DFT results

We ran ωB97X-D3(BJ) on the pre-reactive complex for the protonolysis reaction Ga(C<sub>2</sub>H<sub>5</sub>)<sub>2</sub>F + HF → Ga(C<sub>2</sub>H<sub>5</sub>)F<sub>2</sub> + C<sub>2</sub>H<sub>6</sub> in the gas phase (singlet state) and found that its interatomic distance R(Ga-C) for the bond cleaved during the reaction is 1.95 Å, its Mayer bond index of the Ga-C bond that the reaction cleaves is 1.04, its interatomic distance R(H-F) for the bond cleaved during the reaction is 0.98 Å, its Mayer bond index of the H-F bond that the reaction cleaves is 0.79, its Ga-F internuclear distance for the bond formed in going from reactants to products is 2.29 Å and its Mayer bond order of the Ga–F bond formed in the reaction is 0.24. We ran ωB97X-D3(BJ) on the gas-phase ligand exchange Ga(CH3)3 + Si(CH3)3(N(CH3)2) → Ga(N(CH3)2)(CH3)2 + Si(CH3)4 and found that its Ga–C interatomic distance for the bond that reacts in the first reactant is 1.97 Å, its Ga-C Mayer BO (reacting bond, reactant 1) is 1.03, its q(Ga) (Hirshfeld, reactant 1) is 0.52 e, its Si–N bond length (reacting bond, second reactant) is 1.74 Å, its Mayer bond order (MBO) of the reactive Si–N bond in the second reactant is 1.07 and its Si Hirshfeld charge (reactant 2) is 0.41 e. When the transition state for the gas-phase protolysis reaction Ga(CH<sub>3</sub>)<sub>3</sub> + CH<sub>3</sub>CH<sub>2</sub>OH → Ga(CH<sub>3</sub>CH<sub>2</sub>O)(CH<sub>3</sub>)<sub>2</sub> + CH<sub>4</sub> (along the singlet reaction coordinate) is calculated with ωB97X-D3(BJ), the length of the breaking Ga–C bond is 2.22 Å, the bond order (Mayer) of the Ga–C bond undergoing cleavage is 0.56, the length of the breaking H–O bond is 1.22 Å, the bond order (Mayer) of the H–O bond undergoing cleavage is 0.44, the r_Ga–O (forming bond) is 2.00 Å and the Ga–O Mayer bond order (forming bond) is 0.51. We ran ωB97X-D3(BJ) on the reactant complex of the gas-phase protolysis Ga(CH3)(OH)2 + H2O → Ga(OH)3 + CH4 (singlet) and found that its interatomic distance R(Ga-C) for the bond cleaved during the reaction is 1.96 Å, its Mayer bond index of the Ga-C bond that the reaction cleaves is 1.07, its interatomic distance R(H-O) for the bond cleaved during the reaction is 0.97 Å, its Mayer bond index of the H-O bond that the reaction cleaves is 0.96, its Ga-O internuclear distance for the bond formed in going from reactants to products is 2.19 Å and its Mayer bond order of the Ga–O bond formed in the reaction is 0.34. When the pre-reactive complex for the protonolysis reaction Ga(C<sub>2</sub>H<sub>5</sub>)(NH<sub>2</sub>)<sub>2</sub> + NH<sub>3</sub> → Ga(NH<sub>2</sub>)<sub>3</sub> + C<sub>2</sub>H<sub>6</sub> in the gas phase (singlet state) is calculated with ωB97X-D3(BJ), the interatomic distance R(Ga-C) for the bond cleaved during the reaction is 1.98 Å, the Mayer bond index of the Ga-C bond that the reaction cleaves is 1.01, the interatomic distance R(H-N) for the bond cleaved during the reaction is 1.01 Å, the Mayer bond index of the H-N bond that the reaction cleaves is 0.97, the Ga-N internuclear distance for the bond formed in going from reactants to products is 2.17 Å and the Mayer bond order of the Ga–N bond formed in the reaction is 0.40.